At the r2SCAN+rVV10 shifted to the HSE06 gap level, Fr2AgGaCl6 (space group Fm-3m) shows a refractive index at long wavelengths of 1.90, an electronic permittivity of 3.63, a refractive index at 589 nm of 1.96, an onset of direct absorption at 1 per μm of 3.07 eV, a calculated onset above band gap of 0.73 eV and an onset of direct absorption at 10 per μm of 4.24 eV.

At the r2SCAN+rVV10 shifted to the HSE06 gap level, monoclinic C11H7N (space group P21) shows a refractive index at long wavelengths of 1.93, an electronic permittivity of 3.72, a refractive index at 589 nm of 2.03, a birefringence at long wavelengths of 0.387, a birefringence at 589 nm of 0.441 and a Abbe number of 11.

According to r2SCAN+U shifted to the HSE06 gap, trigonal CrSnSbO6 (space group P-31c) has a refractive index at long wavelengths of 2.04, an electronic permittivity of 4.15, a refractive index at 589 nm of 2.08, a birefringence at long wavelengths of 0.098, a birefringence at 589 nm of 0.104 and a Abbe number of 31.

According to r2SCAN shifted to the HSE06 gap, DyHfF7 (space group P21) has a refractive index at long wavelengths of 1.47, an electronic permittivity of 2.16, a refractive index at 589 nm of 1.48, a birefringence at long wavelengths of 0.013, a birefringence at 589 nm of 0.013 and a Abbe number of 94.

According to r2SCAN+U shifted to the HSE06 gap, triclinic CaTi4O8 (space group P-1) has a refractive index at long wavelengths of 2.09, an electronic permittivity of 4.36, a refractive index at 589 nm of 2.26, a birefringence at long wavelengths of 0.421, a birefringence at 589 nm of 0.816 and an onset of direct absorption at 1 per μm of 1.76 eV.

At the r2SCAN shifted to the HSE06 gap level, trigonal DyErAg2O4 (space group P-3m1) shows a refractive index at long wavelengths of 2.07, an electronic permittivity of 4.28, a refractive index at 589 nm of 2.14, a birefringence at long wavelengths of 0.072, a birefringence at 589 nm of 0.092 and a Abbe number of 22.

According to r2SCAN+rVV10 shifted to the HSE06 gap, orthorhombic CsRb3I4 (space group Cmmm) has a refractive index at long wavelengths of 1.70, an electronic permittivity of 2.88, a refractive index at 589 nm of 1.73, a birefringence at long wavelengths of 0.001, a birefringence at 589 nm of 0.001 and a Abbe number of 27.

At the r2SCAN shifted to the HSE06 gap level, monoclinic Ca3EuZr4O12 (space group Pm) shows a refractive index at long wavelengths of 2.08, an electronic permittivity of 4.33, a refractive index at 589 nm of 2.41, a birefringence at long wavelengths of 0.021, a birefringence at 589 nm of 0.095 and an onset of direct absorption at 1 per μm of 2.04 eV.

At the r2SCAN+U shifted to the HSE06 gap level, monoclinic RbNa2Fe3(P2O7)2Cl (space group C2/c) shows a refractive index at long wavelengths of 1.67, an electronic permittivity of 2.79, a refractive index at 589 nm of 1.69, a birefringence at long wavelengths of 0.031, a birefringence at 589 nm of 0.033 and a Abbe number of 55.

According to r2SCAN shifted to the HSE06 gap, monoclinic IrBiP (space group P21/c) has a refractive index at long wavelengths of 5.03, an electronic permittivity of 25.3, a refractive index at 589 nm of 4.77, a birefringence at long wavelengths of 0.797, a birefringence at 589 nm of 0.951 and an onset of direct absorption at 1 per μm of 0.69 eV.

According to r2SCAN+U shifted to the HSE06 gap, tetragonal CrTiSnO6 (space group P42nm) has a refractive index at long wavelengths of 2.42, an electronic permittivity of 5.85, a refractive index at 589 nm of 2.72, a birefringence at long wavelengths of 0.022, a birefringence at 589 nm of 0.001 and an onset of direct absorption at 1 per μm of 1.90 eV.

According to r2SCAN shifted to the HSE06 gap with spin–orbit coupling, Ba2CeThO6 (space group P21/c) has a refractive index at long wavelengths of 1.98, an electronic permittivity of 3.93, a refractive index at 589 nm of 2.02, a birefringence at long wavelengths of 0.018, a birefringence at 589 nm of 0.019 and a Abbe number of 31.

According to r2SCAN+U shifted to the HSE06 gap, monoclinic Y2CoPtO6 (space group P21/c) has a refractive index at long wavelengths of 2.28, an electronic permittivity of 5.19, a refractive index at 589 nm of 2.37, a birefringence at long wavelengths of 0.055, a birefringence at 589 nm of 0.062 and a Abbe number of 19.

According to r2SCAN shifted to the HSE06 gap, monoclinic ErYO2Te (space group P21/m) has a refractive index at long wavelengths of 2.36, an electronic permittivity of 5.58, a refractive index at 589 nm of 2.49, a birefringence at long wavelengths of 0.133, a birefringence at 589 nm of 0.180 and a Abbe number of 14.

At the r2SCAN shifted to the HSE06 gap level, BeZnSi2As4 (space group I-4) shows a refractive index at long wavelengths of 3.15, an electronic permittivity of 9.90, a refractive index at 589 nm of 3.54, a birefringence at long wavelengths of 0.022, a birefringence at 589 nm of 0.046 and an onset of direct absorption at 1 per μm of 2.54 eV.

According to r2SCAN+rVV10 shifted to the HSE06 gap, hexagonal BaCa3Te4 (space group P63/mmc) has a refractive index at long wavelengths of 2.42, an electronic permittivity of 5.84, a refractive index at 589 nm of 2.61, a birefringence at long wavelengths of 0.046, a birefringence at 589 nm of 0.082 and an onset of direct absorption at 1 per μm of 3.07 eV.

According to r2SCAN+U shifted to the HSE06 gap, cubic Cs2MgVF6 (space group Fm-3m) has a refractive index at long wavelengths of 1.57, an electronic permittivity of 2.45, a refractive index at 589 nm of 1.58, a Abbe number of 88, an onset of direct absorption at 1 per μm of 7.30 eV and a calculated onset above band gap of 2.39 eV.

At the r2SCAN shifted to the HSE06 gap level, orthorhombic MnMoN2 (space group Pbcm) shows a refractive index at long wavelengths of 3.78, an electronic permittivity of 14.3, a refractive index at 589 nm of 4.70, a birefringence at long wavelengths of 0.285, a birefringence at 589 nm of 0.584 and an onset of direct absorption at 1 per μm of 1.80 eV.

At the r2SCAN shifted to the HSE06 gap level, monoclinic NaGeOsO5 (space group C2/c) shows a refractive index at long wavelengths of 2.39, an electronic permittivity of 5.72, a refractive index at 589 nm of 2.88, a birefringence at long wavelengths of 0.788, a birefringence at 589 nm of 1.583 and an onset of direct absorption at 1 per μm of 2.39 eV.

At the r2SCAN+U shifted to the HSE06 gap level, MgFeO(BO3) (space group Pnma) shows a refractive index at long wavelengths of 1.88, an electronic permittivity of 3.55, a refractive index at 589 nm of 1.94, a birefringence at long wavelengths of 0.028, a birefringence at 589 nm of 0.040 and a Abbe number of 19.

According to r2SCAN+U+rVV10 shifted to the HSE06 gap, triclinic FeRu2(CO)6Cl6·8H2O (space group P-1) has a refractive index at long wavelengths of 1.77, an electronic permittivity of 3.13, a refractive index at 589 nm of 1.81, a birefringence at long wavelengths of 0.058, a birefringence at 589 nm of 0.070 and a Abbe number of 25.

At the r2SCAN shifted to the HSE06 gap level, monoclinic NaSn2 (space group C2/m) shows a refractive index at long wavelengths of 5.48, an electronic permittivity of 30.0, a refractive index at 589 nm of 4.05, a birefringence at long wavelengths of 2.322, a birefringence at 589 nm of 1.214 and an onset of direct absorption at 1 per μm of 0.50 eV.

According to r2SCAN shifted to the HSE06 gap, trigonal Cs3SmSb2O6 (space group P-3m1) has a refractive index at long wavelengths of 1.88, an electronic permittivity of 3.55, a refractive index at 589 nm of 1.94, a birefringence at long wavelengths of 0.071, a birefringence at 589 nm of 0.085 and a Abbe number of 22.

At the r2SCAN+rVV10 shifted to the HSE06 gap level, orthorhombic Tl3TaSe2S2 (space group Fmm2) shows a refractive index at long wavelengths of 2.70, an electronic permittivity of 7.32, a refractive index at 589 nm of 2.99, a birefringence at long wavelengths of 0.015, a birefringence at 589 nm of 0.027 and an onset of direct absorption at 1 per μm of 2.86 eV.